DFT results

crystal, space group, system, theory, remark, binding energy of the solute–vacancy pair (positive values mean binding) [eV]
TaN, P-6m2, "Os migration by the vacancy mechanism, on N's site, paired with a vacancy of N", RPBE on r2SCAN geometries, not checked against measurements; may not be converged with the cell's size, 2.34
ScAl, Pm-3m, "Mo migration by the vacancy mechanism, on Al's site, paired with a vacancy of Al", optB86b-vdW on r2SCAN geometries, not checked against measurements, -0.15
IrAl, Pm-3m, "Mg migration by the vacancy mechanism, on Ir's site, paired with a vacancy of Ir", PBEsol on r2SCAN geometries, not checked against measurements, 0.10
Ti2N (dititanium nitride), P42/mnm, "vacancy-assisted Sc migration, on Ti's site, paired with a vacancy of Ti", r2SCAN, not checked against measurements, 0.08
AlCTi2, P63/mmc, "vacancy-assisted Au migration, on Al's site, paired with a vacancy of Al", r2SCAN, not checked against measurements, 0.23
TiSi2, Cmcm, "V migration by the vacancy mechanism, on Ti's site, paired with a vacancy of Ti, axes a < c < b", r2SCAN, not checked against measurements, 0.13
IrO2 (iridium oxide), P42/mnm, "vacancy-assisted K migration, on Ir's site, paired with a vacancy of Ir", optB86b-vdW on r2SCAN geometries, not checked against measurements; a structure wasn't relaxed in its final electronic state; the host rearranges differently round the pair and the lone vacancy, 0.74
TiAl3 (titanium trialuminide), I4/mmm, "vacancy-assisted Y migration, on Al's site, paired with a vacancy of Al", optB86b-vdW on r2SCAN geometries, not checked against measurements, 0.56
NbB2 (niobium diboride), P6/mmm, "vacancy-assisted Ta migration, on Nb's site, paired with a vacancy of Nb", r2SCAN, not checked against measurements; the ideal crystal is unstable in this method, 0.06
TiB2 (titanium diboride), P6/mmm, "vacancy-assisted Pt migration, on Ti's site, paired with a vacancy of Ti", PBEsol on r2SCAN geometries, not checked against measurements; may not be converged with the cell's size, 0.71
Nb4N3, I4/mmm, "Sn migration by the vacancy mechanism, on Nb's site, paired with a vacancy of Nb", PBEsol on r2SCAN geometries, not checked against measurements; the host rearranges differently round the pair and the lone vacancy, 0.78
NiAl (nickel monoaluminide), Pm-3m, "vacancy-assisted Re migration, on Al's site, paired with a vacancy of Al", PBEsol on r2SCAN geometries, not checked against measurements; in the lowest pair an atom of Ni has filled the Al vacancy and left its own site empty, 0.34